| Compound | Method | Work function [eV] | ΔE_ord [meV] | W_sep [J/m²] |
|---|---|---|---|---|
| Ag(100)\|MgO\|NiO\|NiO at −2% strain | VASP (PBE+U) | 3.59 | 56.9 | 0.318 |